Calculated properties

With PBEsol at r2SCAN's lattice, we obtain for boron incorporated on the silicon sublattice paired with chlorine incorporated on the carbon sublattice in 4H-carborundum (4H, q = 0, C1 defect symmetry) an average B–C bond length over 3 bonds to the defect B of 1.642 angstrom.